Computed values

| formula | system | method | remark | EB(Ga 2p) − ⟨EB(Ga 2p, defect-free film)⟩ [eV] |
|---|---|---|---|---|
| a-InGaZnO4 cooled at a rate of 270 × 10¹² K/s | Ga atom (with a share of the trapped electrons; neighbours O at 1.86, 1.87 and 1.90 Å; nearest metal Ga at 2.37 Å; 4.18 Å from the defect) at interstitial H (charge -1; as a hydroxyl; nearest metals Ga at 2.3 Å, Ga at 2.6 Å, In at 2.9 Å, Ga at 2.9 Å and Zn at 3.0 Å) | HSE06 ΔSCF on r²SCAN geometries | not checked against measurements; a learned potential made the glass; metals trap two of the electrons, and in HSE06 such forms are almost never as stable as charge +1; includes a lasting rearrangement of the glass; without the cell's charged background, about 0.2 eV higher per unit of positive charge | -0.49 |
| amorphous-phase Ga2O3 | Ga atom (neighbours O at 1.83, 1.84 and 1.85 Å; H at 1.61 Å; nearest metal Ga at 2.91 Å; 1.61 Å from the defect) at an O vacancy holding one H (charge +1; as H on metal; the missing O was bonded to 3 Ga; nearest metals Ga at 1.7 Å, Ga at 1.9 Å, Ga at 2.1 Å, Ga at 3.3 Å and Ga at 3.4 Å) | LAK ΔSCF on r²SCAN geometries | not checked against measurements; a learned potential made the glass; without the cell's charged background, about 0.2 eV higher per unit of positive charge | 0.07 |